Simulation summary

Calculations on GeSe2 [P63mc, #186] with r2SCAN+rVV10 yield a V/N of 22.9 Å3/atom.
With GFN1-xTB (tight binding), we obtain for In4AlGaN6 [Pm, #6] a V/N of 15.5 Å3/atom.